Calculated properties

| formula | case | theory | remark | backward activation energy E_a,b (adsorbed products as reference) [eV] |
|---|---|---|---|---|
| 4H-SiC(000-1), with one H on each top C atom | etch step (*Si)CH3 + H(g) → *Si• + CH4(g) (H• breaking the last C-Si back bond, from the C side; once the site has reacted with 2 H2), 0.98 nm² cell | r2SCAN+rVV10 | this method missed its lab check on barriers; a lower path may exist; may include the relief of strain in an etched pit; on the hexagonally stacked one of this polytype's two terraces; semilocal DFT tends to lower or remove radicals' barriers | 2.93 |